First-principles data

ZnSnSSe (space group R-3m) was studied in HSE03, where its calculated band gap equals 0.00 eV.

Within HSE06@PBE, rosiaite-type CaSb2O6 (-3% isotropic strain within the (0001) plane) is found to have a calculated band gap of 5.21 eV. In experiments on unstrained CaSb2O6 (layered structure, P-31m), the band gap is 3.6 eV.

Within TM, rhombohedral NbMoCN (space group No. 160) is found to have a calculated band gap of 0.00 eV.

Within WC, cubic La3SnO (space group No. 221) (+0.8% isotropic strain within the (001) plane) is found to have a calculated band gap of 0.00 eV.